Simulation summary

Formula; Space group; Method; Result
TlBa2CuHgO5; I4mm; r2SCAN meta-GGA; magnitude of m_s(Cu) with SOC 0.59 μB
monoclinic NiPbSi2O6; C2/c, no. 15; r2SCAN+U; volume 11.7 Å³ per atom
hexagonal AlCaGe; P6_3/mmc, no. 194; r2SCAN meta-GGA; "shear modulus G 39.5 GPa; Young's modulus E 95.2 GPa; Poisson coefficient 0.21; density 3.44 g/cm^3; modulus of hydrostatic compression 48.6 GPa; A_U 0.67"
Tl4Y3UTe8; R-3m; r2SCAN+rVV10; hole effective mass in the ab plane 10 m_e
tetragonal ThInNS2; P4/nmm, no. 129; r2SCAN shifted to the HSE06 gap; "real part of the refractive index at 589 nm with the electric field perpendicular to c 2.83; n_c(589 nm) 3.29"
orthorhombic UMnLiSe4; Imma, no. 74; r2SCAN+rVV10; "magnetic polarization J 0.41 T; degree of spin polarisation at the Fermi energy 100 %"
Rb4GaBr5; I4; r2SCAN+rVV10; formation energy -1.67 eV per atom
monoclinic Au2PtBa6O; P2_1/c, no. 14; r2SCAN meta-GGA; Fermi-level DOS including spin-orbit effects 0.58 per eV per atom
orthorhombic Pt5RhTa6; Immm, no. 71; r2SCAN meta-GGA; "hyperbolic bandwidth 0.00 eV; average interband ε₂ between 800 and 2500 nm 22"
orthorhombic In4Sr4Ba3; Immm, no. 71; r2SCAN meta-GGA; magnetic moment per atom 0.03 μ_B/atom
triclinic PbC12N4H10Cl2; P-1, no. 2; r2SCAN+rVV10; "average Bader volume of Pb 23.6 Å^3; average Bader volume of C 10.3 Å^3; average Bader volume of N 15.7 Å^3; average Bader volume of H 6.6 Å^3; average Bader volume of Cl 33.8 Å^3"
monoclinic NiAgF4; P2_1/c, no. 14; r2SCAN+U; compression modulus 97 GPa
Mn3Co3Si2; R3m; r2SCAN meta-GGA; "average Mn Bader charge 0.41 e; average Co Bader charge -0.36 e; average Si Bader charge -0.07 e"
monoclinic Cu3YRb2F12; C2, no. 5; r2SCAN meta-GGA; "hole eff. mass (27° from ab-plane normal) 3.8 m_e; hole effective mass along the b axis 13 m_e"
orthorhombic Ru2Y7Te2; Imm2, no. 44; r2SCAN meta-GGA; compression modulus 65 GPa
monoclinic Am4Ce6O19; Cm, no. 8; r2SCAN meta-GGA; "magnetic polarization J 0.63 T; degree of spin polarisation at the Fermi energy 100 %"
ThTe2At2; C2/m; r2SCAN+rVV10; "average Bader volume of Th 23.3 Å^3; average Bader volume of Te 43.0 Å^3; average Bader volume of At 49.2 Å^3"
monoclinic LiCu2BP2O10H2; C2/c, no. 15; r2SCAN meta-GGA; "dE_g/dP -46.3 meV/GPa; calculated volumetric deformation potential of the energy gap 2.90 eV; calculated a_V (lowest direct gap) 2.67 eV; d ln μ/d ln V of the magnetic moment μ 0.04; modulus of hydrostatic compression 62.6 GPa"
WFe2Ni; I-4m2; r2SCAN meta-GGA; "V_zz(W) 4.34 ×10²¹ V/m²; EFG asymmetry parameter η at the W site 0.00; V_zz(Ni) -1.02 ×10²¹ V/m²; EFG asymmetry parameter η at the Ni site 0.00; magnitude of C_Q(Ni) 4.01 MHz; max. NQR freq. (Ni) 2.00 MHz"
C14H13ClN2PdS; P-1; r2SCAN+rVV10 shifted to the HSE06 gap; "refractive index in the long-wavelength limit 2.09; electronic contribution to the dielectric constant 4.36; refractive index at 589 nm 2.40; zero-frequency electronic birefringence Δn(0) 0.783; optical anisotropy Δn (589 nm) 1.298; photon energy hν at the 1 per micron onset of direct absorption 2.35 eV"
rhombohedral HgPd4Li2Ge; R-3m, no. 166; r2SCAN meta-GGA; "nearest-neighbour Pd–Ge distance 2.46 angstrom; nearest-neighbour Li–Pd distance 2.57 angstrom; nearest-neighbour Pd–Hg distance 2.75 angstrom"
Y2NiIrB2N2; P-4m2; r2SCAN meta-GGA; "average Bader volume of Y 13.0 Å^3; average Bader volume of Ni 11.2 Å^3; average Bader volume of Ir 18.1 Å^3; average Bader volume of B 5.7 Å^3; average Bader volume of N 14.8 Å^3"
orthorhombic Co2TlLiF8; Cmmm, no. 65; r2SCAN+U; formation energy -2.36 eV per atom
monoclinic AuSb5; C2/m, no. 12; r2SCAN+rVV10; N(E_F) 0.42 per eV per atom